Simulation summary

Crystal, Space group, System, Theory, Remark, Result, experiment
MnAuCuAl, F-43m, -, PET-OMat-S (machine-learned potential), -, cell volume per atom 14.7 Å³/atom, -
Nb2In5, -, "thin (100)-oriented layer, around 10 Å in thickness", HSEsol, -, electron work function 4.13 eV, -
ordered In0.5Ga0.5S, C2/m, -, r²SCAN, doubtful: it includes the strain energy of another functional's geometry, E_form -0.74 eV per atom, -
ordered Cd0.8Zn0.2S0.8Se0.2, Imm2, "(010) surface, 4.1 Å thick film", vdW-DF-C09, -, EA 3.49 eV, -
AsP5, Cm, -, r²SCAN-L, doubtful: it includes the strain energy of another functional's geometry, E_form 0.03 eV per atom, -
anti-PbCl2-type dirubidium telluride, -, "(010) surface, 5.5 Å thick film", r²SCAN+D3(BJ)-ATM, -, EA 0.96 eV, Rb2Te (phase not stated): electron affinity = 0.5 eV
Rb2PoBr6, Fm-3m, "Te_Po center, 1 in every 4 substituted", HSE, -, computed widest band gap in the vicinity of the Fermi level 2.872 eV; computed gap between the highest occupied and lowest unoccupied levels 2.872 eV, -
AuCu2In, I-4m2, "neutral In_Au center, supercell size: 36 atoms, reference: pure elements", optPBE-vdW, doubtful: it includes the strain energy of another functional's geometry, E_f 1.06 eV, -
FeCo2Pt3Ni2, P4mm, "(110) surface, 9.4 Å thick film", GGA-PBEsol, -, net magnetic moment μ 1.11 μ_B/atom, -
LiMgH3, R-3, "(11-20) surface, 9.9 Å thick film", WC, -, ionization potential (IP) 5.27 eV, -
SrRuOsO6, P312, "(11-20) surface, 10.5 Å thick film", r²SCAN, -, net magnetic moment μ 0.17 μ_B/atom, -
V3Mo, -, "thin (100)-oriented layer, parent-cubic {100} orientation, thickness of about 9 Å, with replacement of the outermost vanadium by niobium", r²SCAN, -, electron work function 4.16 eV, -
TlGeSbBr6, P312, "(11-20) surface, 3.6 Å thick film", N12, doubtful: it includes the strain energy of another functional's geometry, E_surf 0.05 J/m2, -
SnSi2Ge3C2, Pmm2, -, SCAN, -, "near-Fermi-level density of states (DOS, window half-width ≈ 0.4 eV) 0.272 states/eV per atom", -
Mo2PtC, P-3m1, "(10-10) surface, 5.0 Å film", DFT-LDA, doubtful: it includes the strain energy of another functional's geometry, E_surf 2.57 J/m2, -
VNi2Ga, I4/mmm, "(100) surface, 3.9 Å thick film", GGA-PBEsol, -, E_surf 2.04 J/m2, -
RuAlGa, Fdd2, -, HSE03, -, computed band gap 0.44 eV, -
Rh2Sb, Pnma, "(100) surface, 11.4 Å film", r²SCAN, -, E_surf 1.26 J/m2, -
LiCO2, P2_1/c, "neutral V_O center (site 1 of 2), simulation box of 32 atoms", GGA-PBEsol, -, computed widest band gap in the vicinity of the Fermi level 2.417 eV; computed gap between the highest occupied and lowest unoccupied levels 1.311 eV, -
AgHg2AlS4, Ama2, -, GGA-PBEsol, -, E_form -0.41 eV per atom, -
MgV2O4, P3m1, "Mn_V center (site 6 of 6), 1 in every 12 substituted", vdW-DF-cx, -, "near-Fermi-level density of states (DOS, window half-width ≈ 0.4 eV) 0.601 states/eV per atom; spin polarization near EF 88.34 %; total magnetic moment per cell 25.88 Bohr magnetons; largest local spin magnetic moment μ_spin 4.408 Bohr magnetons", -
Hf2TaS5Te, P1, "Se substituting for S (site 2 of 5), 1 in 20", r²SCAN+D3(BJ), "doubtful: the cells may differ in a second way, such as a distortion that only some of them made, so their differences needn't come from the stated change", lattice parameter along the a axis 3.583 Å; b 6.218 Å; c 9.530 Å; relative variation of the volume per atom 1.106 %, -
Ti4O5, I4/m, "Sn substituting for Ti, 1 in 16", HSE, doubtful: the cell isn't fully relaxed, energy of substitution 5.73 eV, -
Hf3CoGe2, Pnma, -, OFR2, doubtful: it includes the strain energy of another functional's geometry, E_form -0.65 eV per atom, -